Q: What does GW (G₀W₀@LDA) give for Y2InN3 in P-3m1 (at 10 GPa)?
A: The computed smallest direct gap is 2.893 eV.

Task: estimate the r²SCAN result for LiSbO2 in P4mm, #99.
Answer: computed smallest direct gap 1.976 eV